DFT results

non-crystalline InGaZnO4, Ga atom (bonded to 5 O; to 6 O without the defect; 2.32 Å from the defect) at an O vacancy holding two H (charge 0; as two H on metals; the missing O was bonded to 2 In, 1 Ga and 1 Zn; nearest metals In at 2.1 Å, Zn at 2.2 Å, Ga at 2.3 Å, In at 2.6 Å and Zn at 3.0 Å) by LAK on r²SCAN geometries (remark: such values missed their lab check; a learned potential made the glass) => ⁷¹Ga quadrupole coupling C_Q (eQV_zz/h) 21.0 MHz